Simulation summary

crystal  space group  case  functional  remark  result
tetragonal ISe8Ta2  I422, #97  crystal structure from r2SCAN  PBEsol + Boltzmann transport with a constant relaxation time  the same calculation in r2SCAN missed its lab check on Hall coefficients for a constant mean free path; without dispersion, so weakly bound layers or chains may lie too far apart; the mean Hall coefficient's sign depends on the scattering that is assumed; may not be converged; so anisotropic that a polycrystal's value can lie far from the mean; numerically unsure, as it hardly conducts in one direction  ordinary weak-field Hall coefficient at 295 K (negative if electron-like) (field along a) 37.6 ×10⁻¹⁰ m³/C; ordinary weak-field Hall coefficient at 295 K (negative if electron-like) (field along c) -172 ×10⁻¹⁰ m³/C; ordinary weak-field Hall coefficient at 295 K (negative if electron-like) (averaged over directions) -32.4 ×10⁻¹⁰ m³/C
LiMg2Ga  Fm-3m  r2SCAN structure  HSE06 + Boltzmann transport with a constant relaxation time  the same calculation in r2SCAN missed its lab check on Hall coefficients for a constant mean free path  ordinary weak-field Hall coefficient at 295 K (negative if electron-like) 7.45 ×10⁻¹⁰ m³/C
Ni2CuSn  Fm-3m  r2SCAN structure  PBEsol + Boltzmann transport with a constant mean free path  the same calculation in r2SCAN missed its lab check; the lattice has imaginary phonons at 295 K in one or more functionals  ordinary weak-field Hall coefficient at 295 K (negative if electron-like) 0.082 ×10⁻¹⁰ m³/C
FeB-type SiTi  Pnma, #62  r2SCAN-optimized geometry with lattice parameters b < c < a  HSE06 + Boltzmann transport with a constant relaxation time  the same calculation in r2SCAN missed its lab check on Hall coefficients for a constant mean free path; a component's sign depends on the scattering that is assumed  ordinary weak-field Hall coefficient at 295 K (negative if electron-like) (field along a) -13.8 ×10⁻¹⁰ m³/C; ordinary weak-field Hall coefficient at 295 K (negative if electron-like) (field along b) -33.1 ×10⁻¹⁰ m³/C; ordinary weak-field Hall coefficient at 295 K (negative if electron-like) (field along c) -5.66 ×10⁻¹⁰ m³/C; ordinary weak-field Hall coefficient at 295 K (negative if electron-like) (averaged over directions) -17.5 ×10⁻¹⁰ m³/C
tetragonal AgHf2  I4/mmm, #139  crystal structure from r2SCAN  HSE06 + Boltzmann transport with a constant mean free path  the same calculation in r2SCAN missed its lab check  ordinary weak-field Hall coefficient at 295 K (negative if electron-like) (field along a) 5.77 ×10⁻¹⁰ m³/C; ordinary weak-field Hall coefficient at 295 K (negative if electron-like) (field along c) 2.94 ×10⁻¹⁰ m³/C; ordinary weak-field Hall coefficient at 295 K (negative if electron-like) (averaged over directions) 4.82 ×10⁻¹⁰ m³/C
hexagonal AsLuPt  P63/mmc, #194  crystal structure from r2SCAN  HSE06 + Boltzmann transport with a constant mean free path  the same calculation in r2SCAN missed its lab check; so anisotropic that a polycrystal's value can lie far from the mean  ordinary weak-field Hall coefficient at 295 K (negative if electron-like) (field along a) -7.49 ×10⁻¹⁰ m³/C; ordinary weak-field Hall coefficient at 295 K (negative if electron-like) (field along c) 26.6 ×10⁻¹⁰ m³/C; ordinary weak-field Hall coefficient at 295 K (negative if electron-like) (averaged over directions) 3.87 ×10⁻¹⁰ m³/C
rhombohedral Nb6Zn7  R-3m, #166  crystal structure from r2SCAN  HSE06 + Boltzmann transport with a constant relaxation time  the same calculation in r2SCAN missed its lab check on Hall coefficients for a constant mean free path  ordinary weak-field Hall coefficient at 295 K (negative if electron-like) (field along a) 7.38 ×10⁻¹⁰ m³/C; ordinary weak-field Hall coefficient at 295 K (negative if electron-like) (field along c) -20.9 ×10⁻¹⁰ m³/C; ordinary weak-field Hall coefficient at 295 K (negative if electron-like) (averaged over directions) -2.05 ×10⁻¹⁰ m³/C
orthorhombic Ba2Bi3  Immm, #71  r2SCAN-relaxed structure, a < b < c  LAK + Boltzmann transport with a constant relaxation time  the same calculation in r2SCAN missed its lab check on Hall coefficients for a constant mean free path; without dispersion, so weakly bound layers or chains may lie too far apart; a component's sign depends on the scattering that is assumed; so anisotropic that a polycrystal's value can lie far from the mean  ordinary weak-field Hall coefficient at 295 K (negative if electron-like) (field along a) -1.10 ×10⁻¹⁰ m³/C; ordinary weak-field Hall coefficient at 295 K (negative if electron-like) (field along b) 14.6 ×10⁻¹⁰ m³/C; ordinary weak-field Hall coefficient at 295 K (negative if electron-like) (field along c) 5.28 ×10⁻¹⁰ m³/C; ordinary weak-field Hall coefficient at 295 K (negative if electron-like) (averaged over directions) 6.25 ×10⁻¹⁰ m³/C
LuB2C2  P4/mbm  r2SCAN structure  r2SCAN + Boltzmann transport with a constant relaxation time  this method missed its lab check on Hall coefficients for a constant mean free path  ordinary weak-field Hall coefficient at 295 K (negative if electron-like) (field along a) -2.39 ×10⁻¹⁰ m³/C; ordinary weak-field Hall coefficient at 295 K (negative if electron-like) (field along c) -2.84 ×10⁻¹⁰ m³/C; ordinary weak-field Hall coefficient at 295 K (negative if electron-like) (averaged over directions) -2.54 ×10⁻¹⁰ m³/C
hexagonal AsSb3Zr5  P63/mcm, #193  crystal structure from r2SCAN  r2SCAN with spin–orbit coupling + Boltzmann transport with a constant relaxation time  the same calculation in r2SCAN missed its lab check on Hall coefficients for a constant mean free path; a component's sign depends on the scattering that is assumed  ordinary weak-field Hall coefficient at 295 K (negative if electron-like) (field along a) -7.96 ×10⁻¹⁰ m³/C; ordinary weak-field Hall coefficient at 295 K (negative if electron-like) (field along c) -5.12 ×10⁻¹⁰ m³/C; ordinary weak-field Hall coefficient at 295 K (negative if electron-like) (averaged over directions) -7.01 ×10⁻¹⁰ m³/C
hexagonal RuSiZr  P-62m, #189  crystal structure from r2SCAN  HSE06 + Boltzmann transport with a constant relaxation time  the same calculation in r2SCAN missed its lab check on Hall coefficients for a constant mean free path; so anisotropic that a polycrystal's value can lie far from the mean  ordinary weak-field Hall coefficient at 295 K (negative if electron-like) (field along a) -1.40 ×10⁻¹⁰ m³/C; ordinary weak-field Hall coefficient at 295 K (negative if electron-like) (field along c) -7.29 ×10⁻¹⁰ m³/C; ordinary weak-field Hall coefficient at 295 K (negative if electron-like) (averaged over directions) -3.37 ×10⁻¹⁰ m³/C
orthorhombic Al3Hf2  Fdd2, #43  r2SCAN cell and atomic positions, with b > a > c  r2SCAN + Boltzmann transport with a constant relaxation time  this method missed its lab check on Hall coefficients for a constant mean free path  ordinary weak-field Hall coefficient at 295 K (negative if electron-like) (field along a) 3.60 ×10⁻¹⁰ m³/C; ordinary weak-field Hall coefficient at 295 K (negative if electron-like) (field along b) 2.95 ×10⁻¹⁰ m³/C; ordinary weak-field Hall coefficient at 295 K (negative if electron-like) (field along c) 4.33 ×10⁻¹⁰ m³/C; ordinary weak-field Hall coefficient at 295 K (negative if electron-like) (averaged over directions) 3.63 ×10⁻¹⁰ m³/C
Sr2PbGe2  Cmmm  r2SCAN structure, axes a < c < b  r2SCAN with spin–orbit coupling + Boltzmann transport with a constant relaxation time  the same calculation in r2SCAN missed its lab check on Hall coefficients for a constant mean free path; a component's sign depends on the scattering that is assumed  ordinary weak-field Hall coefficient at 295 K (negative if electron-like) (field along a) 0.421 ×10⁻¹⁰ m³/C; ordinary weak-field Hall coefficient at 295 K (negative if electron-like) (field along b) -1.73 ×10⁻¹⁰ m³/C; ordinary weak-field Hall coefficient at 295 K (negative if electron-like) (field along c) 7.48 ×10⁻¹⁰ m³/C; ordinary weak-field Hall coefficient at 295 K (negative if electron-like) (averaged over directions) 2.06 ×10⁻¹⁰ m³/C
orthorhombic CuGe6La2  Amm2, #38  relaxed using the r2SCAN functional, b the shortest axis and c the longest  r2SCAN + Boltzmann transport with a constant mean free path  this method missed its lab check; so anisotropic that a polycrystal's value can lie far from the mean  ordinary weak-field Hall coefficient at 295 K (negative if electron-like) (field along a) 7.99 ×10⁻¹⁰ m³/C; ordinary weak-field Hall coefficient at 295 K (negative if electron-like) (field along b) 14.4 ×10⁻¹⁰ m³/C; ordinary weak-field Hall coefficient at 295 K (negative if electron-like) (field along c) 8.35 ×10⁻¹⁰ m³/C; ordinary weak-field Hall coefficient at 295 K (negative if electron-like) (averaged over directions) 10.2 ×10⁻¹⁰ m³/C
cubic B12Lu  Fm-3m, #225  crystal structure from r2SCAN  LAK + Boltzmann transport with a constant relaxation time  the same calculation in r2SCAN missed its lab check on Hall coefficients for a constant mean free path  ordinary weak-field Hall coefficient at 295 K (negative if electron-like) -4.45 ×10⁻¹⁰ m³/C
Na2AuSn3  P63/mmc  r2SCAN structure  PBEsol + Boltzmann transport with a constant relaxation time  the same calculation in r2SCAN missed its lab check on Hall coefficients for a constant mean free path; the mean Hall coefficient's sign depends on the scattering that is assumed  ordinary weak-field Hall coefficient at 295 K (negative if electron-like) (field along a) -14.0 ×10⁻¹⁰ m³/C; ordinary weak-field Hall coefficient at 295 K (negative if electron-like) (field along c) 9.12 ×10⁻¹⁰ m³/C; ordinary weak-field Hall coefficient at 295 K (negative if electron-like) (averaged over directions) -6.29 ×10⁻¹⁰ m³/C
Cu3Au-type HfRh3  -  -  r2SCAN + Boltzmann transport with electron-phonon scattering  this method missed its lab check on Hall coefficients for a constant mean free path  ordinary weak-field Hall coefficient at 295 K (negative if electron-like) 2.61 ×10⁻¹⁰ m³/C; phonon-limited Hall mobility at 295 K 23 cm²/(V s)
tetragonal Cl2Cu4La5O4P4  I4/mmm, #139  crystal structure from r2SCAN  PBEsol + Boltzmann transport with a constant mean free path  the same calculation in r2SCAN missed its lab check; a component's sign depends on the scattering that is assumed; may not be converged; so anisotropic that a polycrystal's value can lie far from the mean; numerically unsure, as it hardly conducts in one direction  ordinary weak-field Hall coefficient at 295 K (negative if electron-like) (field along a) 72.5 ×10⁻¹⁰ m³/C; ordinary weak-field Hall coefficient at 295 K (negative if electron-like) (field along c) 6.55 ×10⁻¹⁰ m³/C; ordinary weak-field Hall coefficient at 295 K (negative if electron-like) (averaged over directions) 50.5 ×10⁻¹⁰ m³/C
cubic As7Re3  Im-3m, #229  crystal structure from r2SCAN  r2SCAN with spin–orbit coupling + Boltzmann transport with a constant relaxation time  the same calculation in r2SCAN missed its lab check on Hall coefficients for a constant mean free path; the mean Hall coefficient's sign depends on the scattering that is assumed  ordinary weak-field Hall coefficient at 295 K (negative if electron-like) -28.5 ×10⁻¹⁰ m³/C
tetragonal Hf2Ni  I4/mcm, #140  crystal structure from r2SCAN  LAK + Boltzmann transport with a constant mean free path  the same calculation in r2SCAN missed its lab check; a component's sign depends on the scattering that is assumed  ordinary weak-field Hall coefficient at 295 K (negative if electron-like) (field along a) 6.28 ×10⁻¹⁰ m³/C; ordinary weak-field Hall coefficient at 295 K (negative if electron-like) (field along c) 10.3 ×10⁻¹⁰ m³/C; ordinary weak-field Hall coefficient at 295 K (negative if electron-like) (averaged over directions) 7.61 ×10⁻¹⁰ m³/C
B2 RuTi  Pm-3m, #221  -  PBEsol + Boltzmann transport with electron-phonon scattering  the same calculation in r2SCAN missed its lab check on Hall coefficients for a constant mean free path  ordinary weak-field Hall coefficient at 295 K (negative if electron-like) 7.72 ×10⁻¹⁰ m³/C; phonon-limited Hall mobility at 295 K 150 cm²/(V s)
tetragonal LaPd2Si2  I4/mmm, #139  crystal structure from r2SCAN  LAK + Boltzmann transport with a constant mean free path  the same calculation in r2SCAN missed its lab check  ordinary weak-field Hall coefficient at 295 K (negative if electron-like) (field along a) 1.57 ×10⁻¹⁰ m³/C; ordinary weak-field Hall coefficient at 295 K (negative if electron-like) (field along c) -1.53 ×10⁻¹⁰ m³/C; ordinary weak-field Hall coefficient at 295 K (negative if electron-like) (averaged over directions) 0.541 ×10⁻¹⁰ m³/C
fluorite-type H2La  Fm-3m, #225  crystal structure from r2SCAN  LAK + Boltzmann transport with a constant relaxation time  the same calculation in r2SCAN missed its lab check on Hall coefficients for a constant mean free path  ordinary weak-field Hall coefficient at 295 K (negative if electron-like) -0.865 ×10⁻¹⁰ m³/C
hexagonal Be5Hf  P6/mmm, #191  crystal structure from r2SCAN  r2SCAN with spin–orbit coupling + Boltzmann transport with a constant mean free path  the same calculation in r2SCAN missed its lab check  ordinary weak-field Hall coefficient at 295 K (negative if electron-like) (field along a) 5.03 ×10⁻¹⁰ m³/C; ordinary weak-field Hall coefficient at 295 K (negative if electron-like) (field along c) 6.47 ×10⁻¹⁰ m³/C; ordinary weak-field Hall coefficient at 295 K (negative if electron-like) (averaged over directions) 5.51 ×10⁻¹⁰ m³/C